* rhombohedral HgSnBi2 in R-3m, rhombohedral: r2SCAN+rVV10 magnetic moment 0.00 μB/atom
* orthorhombic HfFeP(101) slab in Pnma, orthorhombic, no spin: DFT (PBEsol) work function 3.66 eV
* tetragonal Ni3GaP3 in I4/mmm, tetragonal: r2SCAN+rVV10 volume 14.0 Å³/atom
* orthorhombic Cr6B in Pmmm, orthorhombic: r2SCAN meta-GGA largest atomic moment 2.48 μB, magnetisation 0.08 T, size of the spin polarisation at Fermi level 20 %
* cubic NaY3Fe4Sn12(111) slab in Pm-3n, cubic: r2SCAN meta-GGA surface energy 0.78 J/m2
* tetragonal Cu2InGaS4 in I-4, tetragonal: r2SCAN meta-GGA density 4.59 g/cm³, energy above competing phases 4 meV/atom, cohesive energy 3.78 eV/atom
* SrNbWTe5 in P4/nbm: r2SCAN meta-GGA volume 29.9 Å³/atom
* CaCuSF in P4/nmm: HSE06 hybrid DFT calculated least direct gap 2.90 eV